Calculated properties

- AgAuCd2 in Fm-3m, r2SCAN structure: r2SCAN + Boltzmann transport with a constant mean free path (remark: this method missed its lab check; the lattice has imaginary phonons at 295 K in one or more functionals) initial slope dρ_H/dB of the ordinary Hall resistivity at 295 K (negative if electron-like) 0.550 ×10⁻¹⁰ m³/C
- orthorhombic MoPt2Si3 in No. 26, r2SCAN structure, axes a < c < b: r2SCAN + Boltzmann transport with a constant relaxation time (remark: this method missed its lab check on Hall coefficients for a constant mean free path; so anisotropic that a polycrystal's value can lie far from the mean) weak-field ordinary Hall coefficient at 295 K with the magnetic field along the a axis -6.26 ×10⁻¹⁰ m³/C, weak-field ordinary Hall coefficient at 295 K with the magnetic field along the b axis 1.53 ×10⁻¹⁰ m³/C, low-field ordinary R_H (295 K, H ∥ c) 1.55 ×10⁻¹⁰ m³/C, ordinary Hall coefficient R_0 in the weak-field limit at 295 K, averaged over directions (negative for electron-like carriers) -1.06 ×10⁻¹⁰ m³/C